Within r2SCAN+D3(BJ)-ATM, a neutral S vacancy (site 1 of 4) in Ti2TaMoS8 (Imm2) (24-atom cell) is found to have a DOS within ~0.4 eV of EF of 0.445 states/eV per atom.